crystal; system; method; remark; result
reaction Ru(dmbd)* + O* → Ru(CH3C(CH)C(CH2)CH3)* + OH* on Ru(0001); dmbd: 2,3-dimethylbutadiene; harmonic transition-state theory on RPBE//rev-vdW-DF2; -; "log10 k_fwd (s⁻¹ per site, unit coverages) at 200 °C -3.3; log10 k_fwd (s⁻¹ per site, unit coverages) at 300 °C -0.5; log10 k_fwd (s⁻¹ per site, unit coverages) at 400 °C 1.5; log10 kb (s⁻¹ per site, unit coverages) at 300 °C 8.7"
ALD surface step MoO2I2* + Al* → MoO2I* + AlI* on Mo(321) with 5.4 nm⁻² of preadsorbed Al; slab cell with a surface area of 1.11 nm²; harmonic transition-state theory on RPBE//rev-vdW-DF2; "it may split as it lands; may be too fast, as any rise to the separated fragments isn't counted"; "log10 k_fwd (s⁻¹ per site, unit coverages) at 200 °C 11.2; log10 k_fwd (s⁻¹ per site, unit coverages) at 300 °C 11.5; log10 k_fwd (s⁻¹ per site, unit coverages) at 400 °C 11.6"